Computed values

La2Pd4InSn (P-3m1) by r2SCAN => Bader partial charge averaged over La sites 1.56 e, Bader partial charge averaged over Pd sites -0.85 e, Bader partial charge averaged over In sites 0.27 e, Bader partial charge averaged over Sn sites 0.02 e
La2RuCu (Fm-3m, no. 225) by r2SCAN => Bader partial charge averaged over La sites 1.21 e, Bader partial charge averaged over Ru sites -1.58 e, Bader partial charge averaged over Cu sites -0.83 e
Ba2LaIrO6 (C2/m, no. 12) by r2SCAN => Bader partial charge averaged over Ba sites 1.58 e, Bader partial charge averaged over La sites 2.05 e, Bader partial charge averaged over Ir sites 2.06 e, Bader partial charge averaged over O sites -1.21 e
Sc3Pt4Si4 (Immm, no. 71) by r2SCAN => Bader partial charge averaged over Sc sites 1.63 e, Bader partial charge averaged over Pt sites -1.51 e, Bader partial charge averaged over Si sites 0.29 e